First-principles data

CaV2O4 (C2221), (001) surface, ending in O over V, from the bulk band edges | DFT-HSE06 | ionization energy: 5.23 eV
CaLaSn (I4/mmm), (001) surface, ending in La over Sn | DFT-r2SCAN | γ_surf: 0.64 J/m2
Cs2Au2SnS4 (Fddd), (010) surface, ending in 2 S over Cs2Au2Sn, from the bulk band edges | DFT-HSE06 | CBM depth below vacuum: 3.11 eV
polar orthorhombic HfO₂ (Pca2₁, orthorhombic), sulfur atom occupying an oxygen lattice site (SO), 4a site at (0.13, 0.43, 0.36) | DFT-HSE06 | charge-state transition level (+2/+4) referenced to the VBM: 1.18 eV | charge-state transition level (+2/+4) under the CBM: 4.90 eV | charge-state transition level (0/+2) referenced to the VBM: 1.97 eV | charge-state transition level (0/+2) under the CBM: 4.12 eV